DFT results

Al₆Ga₅La₃ (Pmmn)
functional: r2SCAN meta-GGA
states at the Fermi level: 0.30 per eV per atom

La6TeBr8 (R-3)
functional: r2SCAN+rVV10
states at the Fermi level: 0.50 per eV per atom

Al₃Ga₈In₃ (Immm)
functional: r2SCAN meta-GGA
states at the Fermi level: 0.33 per eV per atom

FeTiSi (Amm2)
functional: r2SCAN meta-GGA
states at the Fermi level: 0.45 per eV per atom